## tetragonal V8Ru (I4/mmm), (101) face, 5.6 Å slab
HSE06 results
density of states within about 0.2 eV of the Fermi level: 0.902 states/eV per atom

## trigonal TaSn3S7Se (P3m1), point defect Sb_Ta, 1 out of 4
r2SCAN+D3(BJ) results
lattice constant a: 3.651 Å
lattice constant c: 23.77 Å
mean distance from the doped site to its 6 nearest neighbours: 2.637 Å
change in volume per atom: 1.853 %

## monoclinic Al2Te2BrI (Cm), point defect Bi_Te (site 1 of 2), 1 out of 12
PBEsol+D3(BJ) results
computed widest gap near the Fermi level: 1.542 eV
computed gap between filled and empty levels: 0.000 eV

## In3Al5P8 (R3m), Sb substituting for P (site 1 of 8), 1 in 24
PBEsol results
substitution energy: 1.19 eV

## monoclinic Rb4AuI2Cl (P2/m), point defect Se_Cl, 1 out of 4
r2SCAN+D3(BJ)-ATM results
substitution energy: 3.25 eV

## MnFe2Ni2 (P4/mmm), (110) surface, 5.2 Å film
r²SCAN results
mean distance to the nearest neighbour: 2.443 Å
distance between the film's outermost nuclei: 4.226 Å
shortest distance between two atoms: 2.354 Å

## tetragonal zirconium germanate (ZrGeO4) (I41/amd), point defect S_O, 1 out of 24
HSE06 results
computed widest gap near the Fermi level: 5.063 eV
computed gap between filled and empty levels: 5.063 eV

## HfTiSSe3, two-dimensional crystal
r²SCAN results
electron affinity: 5.45 eV

## monoclinic Hf2ZrTiS8 (Pm), two-dimensional crystal, 2 monolayers
TASK results
electron affinity: 5.42 eV

## monoclinic Ba2Pt6SnGe (C2/m), neutral point defect H_i, supercell of 30 atoms
BLYP results
density of states within about 0.4 eV of the Fermi level: 0.345 states/eV per atom

## Zn3GeTe2F6 (C2)
r²SCAN results
computed widest gap near the Fermi level: 2.426 eV
computed gap between filled and empty levels: 2.426 eV

## monoclinic Rb2TiBr4I2 (C2/m), (010) face, 7.5 Å slab
r²SCAN results
ionization potential: 6.43 eV